monoclinic SrFeSbO5 (space group C2/c) was studied in r2SCAN meta-GGA, where its net magnetization equals 0.00 Bohr magnetons per atom.
rhombohedral CsAg (space group R-3m) was studied in r2SCAN+rVV10, where its theoretical density equals 3.98 g cm⁻³, its signed distance to the hull of all other phases (positive above) equals 69 meV atom⁻¹, its cohesive energy E_c equals 1.90 eV atom⁻¹ and its DOS at the Fermi level equals 0.25 per eV per atom.
trigonal HfTiN (space group P3m1) was studied in r2SCAN meta-GGA, where its bulk elastic modulus equals 176 GPa.
Co2Se2ICl (space group Pmm2) was studied in r2SCAN+rVV10 (remark: the magnetic order is undecided), where its net magnetization equals 0.00 Bohr magnetons per atom.
monoclinic SrFe2Sb2O8 (space group P2_1/c) was studied in r2SCAN+U, where its formation energy from the elements equals -1.74 eV atom⁻¹.
monoclinic TlYP2Se6 (space group P2_1) was studied in r2SCAN meta-GGA, where its computed VBM–CBM gap equals 1.82 eV.
Within r2SCANh, Mo3Co3N (space group Fd-3m) is found to have a cell volume per atom of 12.0 A^3/atom.
orthorhombic Lu3TaO7 (space group C222_1) was studied in r2SCAN meta-GGA, where its bulk elastic modulus equals 160 GPa.